Simulation summary

When the cleavage of the Ge-H bond in Ge(GeH<sub>3</sub>)<sub>2</sub>(OH)-H (Ge cluster model) by aqueous OH⁻ (3 further explicit waters, etchant at 1 mol/L, associative path) is calculated with r²SCAN-D4/SMD//B3LYP-D4 (remark: this method missed its lab check; rough, as its top isn't a saddle; ωB97M-V's barriers for Ge and SiGe are far above those from measured etch rates), the Gibbs energy of activation at 25 °C taken as the largest increase from the reactants or any preceding minimum is 93.5 kJ/mol and the log₁₀(k<sub>TST</sub>/s⁻¹) per bond (25 °C, [etchant] = 1 M) is -3.6.
When the cleavage of the Si–N bond of SiF<sub>2</sub>-NH in cyclic SiF<sub>2</sub>NH(SiH<sub>2</sub>NH)<sub>2</sub>, a cluster model for silicon nitride, by aqueous HF<sub>2</sub>⁻ (3 further explicit waters, etchant at 1 mol/L, associative path) is calculated with LC-ωPBE-D3(BJ)/SMD//B3LYP-D4 (remark: this method missed its lab check; ωB97M-V's Si-N barriers are far below those from measured etch rates), the Gibbs energy of activation at 25 °C taken as the largest increase from the reactants or any preceding minimum is 66.9 kJ/mol and the log₁₀(k<sub>TST</sub>/s⁻¹) per bond (25 °C, [etchant] = 1 M) is 1.1.